Computed values

## Rb2AgAuSe2 [No. 187]
r²SCAN+D3(BJ) results
V/N: 28.7 Å³/atom

## β-Ga2O3 [No. 12], uniaxial ε_[010] = +2%, ε⊥ = 0
evGW0@r²SCAN results
calculated min. direct gap: 4.494 eV
measured: unstrained Ga2O3 (β, monoclinic, C2/m): smallest direct gap = 4.76 eV

## MnCo2Pd [P4mm], at 3 GPa
r2SCAN results
minimum optical phonon frequency ω_min at the Γ point (imaginary modes negative): 122.1 cm^-1

## ordered Mg0.2Zn0.8Se0.4Te0.6 [No. 119]
r2SCAN results
calculated min. direct gap: 1.707 eV

## Ra3SrO4 [Cmmm]
optPBE-vdW results
formation energy per atom: -2.64 eV per atom

## Ca2FeCo3Si2P2 [No. 5], under biaxial strain of -2.4% in the (001) plane
PBEsol results
remark: without LO-TO splitting
top zone-centre optical mode: 433 cm^-1

## ordered InP0.6As0.4 [No. 119]
TASK results
hole effective mass (harmonic mean over directions): 0.166 mₑ

## Tl2SrPbBr6 [R3]
MS0 results
remark: doubtful: it includes the strain energy of another functional's geometry
formation energy per atom: -1.36 eV per atom